Simulation summary

| Formula | Symmetry | System | Functional | Work function Φ [eV] |
|---|---|---|---|---|
| PtKH(101) | I4/mmm | - | r²SCAN+rVV10 | 1.24 |
| RhNb(110) | P4/mmm | - | PBE | 4.34 |
| LaCu2P2 | I4/mmm | (103) surface | r²SCAN+rVV10 | 3.93 |
| BiGaCa6O2(110) | Fm-3m | - | r2SCAN | 2.14 |